DFT results

Crystal	Symmetry	System	Theory	Remark	Result
NH2-, OH- and NH-terminated amorphous Si2N2O (1.7, 3.4 and 3.4 per nm², respectively)	-	Cl atom (bonded to B; one of 3 alike) of intact adsorbed BCl3, adsorbate coverage of 0.85 per nm²	HSE06 ΔSCF on r2SCAN+rVV10 geometries	its lab check passed, but had no case like this; one small patch, and a learned potential made the glass; the surface is metastable, as it has a lower form; a bond of the surface opens	core-level Cl 2p3/2 binding energy (from the vacuum level of the adsorbate-free surface, calibrated to one measured line) 203.30 eV
(110) surface of silicon with one H atop every top-layer Si atom	-	etch step OH(g) → OH (on the site's own Si and its neighbour Si), with the surface's Si-Si parted (the first reaction of OH• near the Si-Si back bond of (*Si)(*SiH)2Si(OH)), 1.25 nm² surface cell	r2SCAN+rVV10	not checked against measurements	reaction energy (from the separated reactants to the product) -2.11 eV
tetragonal CuAl2	I4/mcm	W_Al-O_i pair, θ-phase, 96 lattice sites per supercell, pair distance 2.22 Å, sharing no host neighbours, O sitting next to 3 Al atoms	r2SCAN meta-GGA	leaves out electrons at density maxima between the atoms	Bader charge of W -0.65 e; Bader charge of O -1.72 e
Al/Pt(111) (single adatom, 3% biaxial compression)	-	-	r2SCAN+rVV10	this method missed its lab check on metal adatoms; probably depends on the cell's size; the program warned about an electronic state	adsorption energy from the free atom (negative if bound) -5.216 eV
Si_Ga near the a-Al2O3/a-InGaZnO4 interface	-	0.3 Å into the amorphous InGaZnO4 from interface 2, at a site bonded to 5 O, Fermi level at the VBM of amorphous InGaZnO4, against Si and α-Ga	r2SCAN meta-GGA	one site in one model; not checked against measurements	formation energy (charge +1) -3.86 eV
3C-SiC	-	(H_i–V_C) defect complex, 3C polytype, charge +1, Cs but nearly C2v symmetry	r2SCAN meta-GGA	-	bond length H-Si (the shortest at the defect, 90-site cell, one k-point) 1.619 Å; net spin moment 0 μB
cubic Mo	Im-3m	cleavage fracture along a (100) sheet of N_i defects, 1 N per 4 primitive in-plane unit cells (planar density 2.52 × 10¹⁴ cm⁻²), electrically neutral cell, fracture plane between layers initially 1.58 Å apart	RPBE on rescaled r2SCAN geometries	not checked against measurements; may be of another magnetic state	change in the rigid work of separation per N atom (from the pure crystal's) -1.94 eV; peak traction (in rigid separation, estimated at r2SCAN's peak opening) 34.2 GPa; relative change in the peak traction (from the pure crystal's, estimated at r2SCAN's peak opening) -7.9 %
Mn_2 on ML 1T-HfS2	-	lowest-energy geometry found, no chemical reaction with the support	HSE06+D3(BJ)//r2SCAN+rVV10	the same calculation in r2SCAN+rVV10 missed its lab check; the program warned about an electronic state	binding energy per atom against isolated adatoms (positive if bound) -0.17 eV; energy to detach one atom as an isolated adatom -0.34 eV; binding energy per atom against free atoms (positive if bound) 1.78 eV
bare wurtzite ZnO(10-10)	-	ordered monolayer of the phosphonic acid C10H6F17O3P (R-PO(OH)2 → RPO3H* + H*, R = 1H,1H,2H,2H-perfluorodecyl, H* on a surface anion), 2.39 molecules per nm², 2 per cell	BEEF-vdW on rev-vdW-DF2 geometries	not checked against measurements	reaction energy per molecule (from the uncoated surface and the gas, negative if favourable) -3.76 eV
β-Ga2O3	C2/m	(Ca_Ga–Al_Ga) defect complex, charge -1, on the Ga site with 6 O at 1.94 to 2.07 Å, atom: O with 1 Ga at 1.80 Å, 1 Al at 1.82 Å and 1 Ca at 2.21 Å, 1.8 Å from the defect	PBEsol ΔSCF on r2SCAN geometries	such values missed their lab check	core-level O 1s binding-energy shift (relative to the same site in the perfect crystal) -1.06 eV; core-level O 1s binding-energy shift (relative to the mean over O's sites in the perfect crystal) -1.28 eV
(OH + H)/AlN(10-10) (one Al-OH bond per top Al, one N-H bond per top N)	-	Cl atom (bonded to Ti; one of 4 alike) of intact adsorbed TiCl4, adsorbate coverage of 1.08 per nm²	r2SCAN+rVV10	the surface is metastable, as it has a lower form	bond length Cl-Ti 2.31 Å; height above the adsorbate-free surface's top heavy atom 1.3 Å
O interstitial near SiO2 on both polar faces of GaN	-	0.2 Å into the GaN from interface 1, the Ga face, (0001), of GaN against SiO2, bonded to 4 Ga at charge +2, bonded to 3 Ga at charge -2	r2SCAN meta-GGA	one site in one model; includes a wider rearrangement of the stack; the defect moves or rebonds away from this site; its depth differs with its charge; the same calculation in HSE06 missed its lab check	transition level above valence band of GaN (+2/+1) 0.45 eV; transition level above valence band of GaN (+1/0) 0.84 eV
amorphous SrTiO3 with one added Mo atom	-	charge state 0, averaged over cells	r2SCAN+rVV10 on r2SCAN geometries	not checked against measurements; a learned potential made the glass; an electronic state is unsure; a saddle is unconfirmed	barrier to migrate 10 Å from its lowest site 3.85 eV
reaction Ru(cod)(CO)2* → Ru(CO)2* + cod* on Ru(0001)	-	cod: 1,5-cyclooctadiene	harmonic transition-state theory on rev-vdW-DF2	this method missed its lab check on barriers; a ligand is bound by another atom than usual; a much lower path may exist; DFT didn't follow the whole path; the saddle is mainly another motion than the bond's breaking	log10 of the backward rate constant in s⁻¹ (300 °C, per site at unit coverages) -2.9
formation of CoH(tmeda)Cl and SiHCl3 from Co(tmeda)Cl2 and SiH2Cl2 by gas-phase ligand exchange	-	tmeda: tetramethylethylenediamine	transition-state theory with Eckart tunneling on ωB97M-V//ωB97X-D3(BJ)	not checked against measurements	log10 of the rate constant in cm³ molecule⁻¹ s⁻¹ (100 °C, high-pressure limit) -26.1; log10 of the rate constant in cm³ molecule⁻¹ s⁻¹ (200 °C, high-pressure limit) -24.0; log10 of the rate constant in cm³ molecule⁻¹ s⁻¹ (300 °C, high-pressure limit) -22.7; log10 of the rate constant in cm³ molecule⁻¹ s⁻¹ (400 °C, high-pressure limit) -21.7
Zr at the coincidence-site interface formed by Cu(111) and wurtzite-type AlN(0001) with Al termination	-	solute coverage 1 atom per 0.72 nm², 13:9 coincidence cell, 13.9° rotation, AlN strained -2.2% and -2.2%	RPBE	not checked against measurements; an idealized interface, with no sites tried inside the AlN	segregation energy from a substitutional site in bulk Cu (negative if bound) (most stable site) -0.42 eV
tetragonal TiAlN2	I4_1/amd	Cr interstitial migration, atomically ordered alloy	optB86b-vdW on r2SCAN geometries	-	magnetic moment of Cr (at the transition state) 0 μB
cubic C	Fd-3m	Zn_C, 1×10^20 uncharged defects per cm³, each with 2 unpaired electrons	PBEsol (partly with r2SCAN force constants) + T-matrix and Boltzmann transport	the same calculation in r2SCAN missed its lab check; leaves out scattering by the defect's spin or reorientation; rough, as its spin state depends on the k-points	mean phonon-defect scattering rate from the force-constant change alone (4 THz) 420 ns⁻¹; mean phonon-defect scattering rate from the force-constant change alone (6 THz) 530 ns⁻¹; mean phonon-defect scattering rate from the force-constant change alone (8 THz) 180 ns⁻¹; mean phonon-defect scattering rate from the force-constant change alone (12 THz) 130 ns⁻¹; mean phonon-defect scattering rate from the force-constant change alone (16 THz) 200 ns⁻¹; mean phonon-defect scattering rate from the force-constant change alone (24 THz) 120 ns⁻¹
the reactant complex of the gas-phase reaction CoCp(CO)2 + Si(OCH3)(OSiH3)3 → Co(CH3O)(CO)2 + Si(OSiH3)3(cyclo[CHCHCHCHCH])	-	singlet; second reactant: a molecular model of a methoxy group; surface modeled: silica	PW6B95-D3(BJ)//ωB97X-D3(BJ)	not checked against measurements	enthalpy at 298 K relative to the separated reactants -32.3 kJ/mol
clean Ge(100)-p(2×2) with buckled dimers	-	reaction H2S → SH* + H* (dissociative adsorption), 1.28 nm² surface cell	rev-vdW-DF2//r2SCAN+rVV10	r2SCAN+rVV10 missed its lab check on barriers	activation barrier (from the adsorbed state) 0.23 eV; transition-state energy (relative to the separated reactants) -0.43 eV; reverse barrier 0.78 eV
hydroxylated α-Al2O3(0001) (15.3 bridging OH/nm²)	-	band of the O-H stretch of weakly hydrogen-bonded OH bonded to two Al (one mode per cell) at the reacting site before the step O-MoCl4* + H2O → O-MoCl3(OH)* + HCl (earlier: MoCl5 binds at O-H and loses Cl as HCl), cell area 1.4 nm²	rev-vdW-DF2	not checked against measurements	infrared intensity (per cell, field normal to the surface) 120 km/mol
hexagonal NbN	P-6m2	Sb interstitial migration	PBEsol on r2SCAN geometries	not checked against measurements	energy of the true interstitial above the lowest form, where it takes a host atom's site 2.10 eV
dissociation of adsorbed SiH3CH3 into SiH2CH3* and H* on the Ni/Si-terminated (111) surface of NiSi at an EtCp precoverage of 1.9 nm⁻²	-	surface cell area 1.54 nm²	r2SCAN+rVV10//rev-vdW-DF2	the same calculation in rev-vdW-DF2 missed its lab check on clean surfaces' barriers; no saddle was found on the path	energy of the proposed path's top above the adsorbed reactant 0.01 eV; energy of the proposed path's top above the separately adsorbed products 1.32 eV
orthorhombic TiSi2	Fddd	argon trapped by the titanium vacancy, Ar (neighbours: 4 Ti, 10 Si), one Si shifted to an Ti site, energy incl. vacancy formation, Ar referenced to gaseous Ar, removed Ti to the pure element	PBEsol on rescaled r2SCAN geometries	not checked against measurements	solution energy (without zero-point energy) 9.37 eV; solution energy (with zero-point energy from r2SCAN) 9.41 eV
anatase TiO2(001) after O-to-Cl exchange of 5.5 O atoms/nm² (2 Cl per O removed), starting from the clean surface	-	1.28 nm² surface cell	r2SCAN+rVV10	a rebuilt layer, which a real surface needn't reach; from a provisional projection; the starting surface has a lower form	mean Cl-Ti ICOHP (added Cl bonded to 1 Ti) -4.94 eV; mean Cl-Ti bond order ICOBI (added Cl bonded to 1 Ti) 1.05
SiO2(101) (α-cristobalite, single SiOH: 4.9 nm⁻²)	-	S atom (in Cl3HSW; bonded to H and W) of the adsorbed product of the step O-WCl4* + H2S → O-WCl3(SH)* + HCl (earlier: WCl5 binds at O-H and loses Cl as HCl), adsorbate coverage of 0.61 per nm²	r2SCAN+rVV10	the product may have lower forms	bond length S-H 1.35 Å; bond length S-W 2.28 Å; height above the adsorbate-free surface's top heavy atom 2.5 Å
elementary step RuF5(ads) + Al(ads) → RuF4(ads) + AlF(ads) on Al-terminated RuAl(100) at a precoverage of 14.9 Al nm⁻²	-	surface cell area 1.07 nm²	RPBE//rev-vdW-DF2	the surface itself rearranges; the layer is metastable; the clean surface's value is doubtful; the barrier may be too low, as DFT didn't follow the whole path; further bonds break past the saddle	energy of the transition state less that on the clean surface, both relative to the gas 0.82 eV
C diffusion along the Σ3(112)[1-10] symmetric tilt GB in fcc Ir	-	-	DFT (PBEsol)	the same calculation in r2SCAN missed its lab check	activation energy including any defect formation (along [1-10]) 0.49 eV; activation energy including any defect formation (along [11-1]) 2.04 eV; activation energy in the easiest direction minus the bulk's -1.24 eV; activation energy in the easiest direction minus the bulk's, plus the segregation energy -2.36 eV
non-crystalline Ga-Zn oxide of metal composition Ga:Zn = 5:1	-	O atom (bonded to 2 Ga and 1 Zn; 2.75 Å from the defect) at interstitial H (charge -1; as H on metal; nearest metals Ga at 1.7 Å, Zn at 1.7 Å, Ga at 3.0 Å, Ga at 3.1 Å and Ga at 3.2 Å)	LAK on r2SCAN geometries	such values missed their lab check; a learned potential made the glass; usually not the lowest form at this charge; includes a lasting rearrangement of the glass	quadrupole coupling C_Q of ¹⁷O 4.50 MHz
m-HfO2	-	(V_O–Ca_Hf) defect complex, 3-fold Hf-coordinated O site, mean distance 2.08 Å, total magnetic moment 1 μB for q = -1 and 0 μB for q = -2, metastable configuration for q = -2	HSE06 hybrid DFT	-	mass-weighted displacement ΔQ between the charge states (-1/-2) 2.66 amu^½ Å; largest displacement of an atom between the charge states (-1/-2) 0.14 Å
gas-phase dissociative electron attachment e⁻ + W(CO)5(thf) → W(CO)4(thf)⁻ + CO	-	thf: tetrahydrofuran	PBE0-D3(BJ)//ωB97X-D3(BJ)	not checked against measurements	thermochemical threshold energy at 0 K 0.61 eV
N out-diffusion at Al-terminated Al3Ti(110)	-	θ_N = 10.0 nm⁻² (7 atoms/cell), least-bound atom, IS: lowest minimum at depth 2.15–5 Å, FS: lowest subsurface minimum at depth ≤ 2.15 Å, rest of the adlayer still adsorbed	r2SCAN+rVV10 on rescaled rev-vdW-DF2 geometries	not checked against measurements; the layer reconstructs the surface, and other reconstructions may be lower; a whole plane shifted sideways, so it may depend on the slab's size; the saddle leads to a state with a displaced host atom; not the effective barrier, as the route passes a lower minimum that would trap the atom	energy of the saddle point relative to the starting site (without zero-point energy) 0.55 eV